Computed values

a bilayer of α-In2Se3 (fourfold side down) on α-In2Se3 (fourfold side up) sliding from AcBbA BcCaB to AcBbA CaAbC stacking, at -4% biaxial strain, sites lettered from the bottom, anions in capitals; rev-vdW-DF2 (remark: not checked against measurements); C11 component of the monolayer's 2D stiffness tensor: 84.4 N/m; C12 component of the monolayer's 2D stiffness tensor: 38.3 N/m
parallel H-MoTe<sub>2</sub> bilayer switching from AbA BcB to AbA CaC stacking by interlayer sliding, +4% in-plane biaxial strain, sites labeled bottom to top, uppercase for anions and lowercase for cations; LDA (remark: not checked against measurements); C11 component of the monolayer's 2D stiffness tensor: 70.8 N/m; C12 component of the monolayer's 2D stiffness tensor: 17.0 N/m
a parallel bilayer of WS2 sliding from AbA BcB to AbA CaC stacking, at -4% biaxial strain, sites lettered from the bottom, anions in capitals; LDA (remark: not checked against measurements); C11 component of the monolayer's 2D stiffness tensor: 213.8 N/m; C12 component of the monolayer's 2D stiffness tensor: 40.8 N/m